{"compound": "hydroxylated (-111) face of monoclinic-phase HfO₂ bearing 2.3 terminal and 2.3 bridging OH groups per square nanometer", "system": "Hf atom (in C6H18HfN3O3; bonded to 3 N and O, and to 2 O of the surface) of the adsorbed product of the step O-Hf(NMe2)3* + O3 → O-Hf(NMe2)2(NMeCH2-OOOH)* (earlier: Hf(NMe2)4 binds at O-H and loses NMe2 as HNMe2), 0.76 nm⁻² coverage", "method": "PBEsol ΔSCF on r2SCAN+rVV10 geometries", "remark": "not checked against measurements; the product may have lower forms; less sure for a transition metal in a compound", "Hf 4f7/2 chemical shift ΔE_B relative to Hf with 4 N nearest neighbours in Hf(NMe2)4 vapour [eV]": 0.38}